Calculated properties

formula & space group & method & result \\
\hline
Ge5La5Si2 & C2/m & r²SCAN & electric field gradient Vzz at Si -3.74 ×10²¹ V/m²; EFG asymmetry parameter η at the Si site 0.36 \\
La2NaPaSe6 & R3 & r²SCAN+rVV10 & ΔE(VB1–VB2) 0.01 eV \\